Calculated properties

compound & system & functional & remark & quadrupole coupling C_Q of ⁷¹Ga [MHz] \\
\hline
amorphous InGaZnO4 & Ga atom (bonded to 4 O; 3.71 Å from the defect) at an O vacancy holding two H (charge +2; as one H on metal and a hydroxyl; the missing O was bonded to 2 Ga and 1 Zn; nearest metals Ga at 1.8 Å, Ga at 1.9 Å, Zn at 2.5 Å, Zn at 3.9 Å and Ga at 3.9 Å) & HSE06 on r²SCAN geometries & such values missed their lab check; a learned potential made the glass; the sign means little, as η is near 1 & 13.3 \\